Task: estimate the RPBE//rev-vdW-DF2 result for *CHC(O)CC(O)O → *CHC(O)CCO + *O over Ir(100).
Answer: energy barrier for the surface reaction from the adsorbed initial state 0.60 eV

Task: estimate the LAK on r2SCAN geometries result for an O atom (bonded to 3 In; 2.09 Å from the defect) at interstitial H (charge +1; as a hydroxyl; nearest metals Zn at 2.5 Å, Zn at 2.6 Å, In at 2.8 Å, In at 2.8 Å and In at 3.2 Å) in amorphous indium gallium zinc oxide with an atomic ratio of In:Ga:Zn = 2:1:2 (remark: such values missed their lab check; a learned potential made the glass; includes a lasting rearrangement of the glass).
Answer: ¹⁷O quadrupole coupling constant (C_Q) 3.81 MHz

Q: What does TASK on r2SCAN geometries give for Ge-doped InGaZnO4 (R3m, 4% of Zn sites, 4.9×10²⁰ cm⁻³) (host crystal with unmixed Ga and Zn layers at its undoped r2SCAN lattice constants, regularly spaced neutral dopants, without spin-orbit effects) (remark: not checked against measurements)?
A: The free-electron-to-donor ratio n/ND is 2.

Q: What does CCSD(T)//ωB97X-D3(BJ) give for the gas-phase dissociation MoMeCl5 → MoMeCl4 + Cl (remark: not checked against measurements; some of this molecule's thresholds have a large triples correction)?
A: The bond strength (BDE, 0 K) is 1.36 eV.